HSE06-D3(BJ)//r2SCAN+rVV10 with a ωB97M-V cluster correction predicts that the etch step (*O)3SiF + COF2(g) → (*O)2SiF2 + *OCOF (COF2 breaking the Si-O back bond) on α-cristobalite SiO2(101) slab terminated with F at an areal density of 4.9 nm⁻² (1.63 nm² cell) (remark: r2SCAN+rVV10 missed its lab check on barriers) has an E(TS) − E(adsorbed reactants) of 2.09 eV, an energy of the transition state with respect to the infinitely separated reactants of 1.85 eV, a reverse activation energy of 1.55 eV and a ΔE‡_overall (maximum of E_j − E_i with state j after state i) of 2.09 eV.